Simulation summary

Compound & System & Theory & Minimum Sn-Ir distance [Å] & Bader charge of the Sn solute [e] & Increase in normal expansion over the pure, solute-free grain boundary [Å] \\
\hline
Sn at the Σ5 (001) twist grain boundary in fcc Ir & substituting for Ir, 2.71 solute atoms per nm² & r2SCAN & 2.79 & 1.10 & 0.10 \\